HfTaNbC3 (P3m1), neutral C vacancy defect (next to 3 Hf and 3 Ta), 24-atom supercell, referenced to the pure elements
functional: LAK
remark: doubtful: it includes the strain energy of another functional's geometry
defect formation energy: 1.4 eV

TiMoSi2 (Pmn21), Zr substitutional on Ti, dopant: Zr, 12.5%
functional: PBEsol
density of states within about 0.4 eV of the Fermi level: 0.573 states/eV per atom